Simulation summary

compound, space group, theory, atomic volume [A^3/atom]
Ba₄Zn₅As₄O₃, "Pmna, orthorhombic", r2SCAN, 21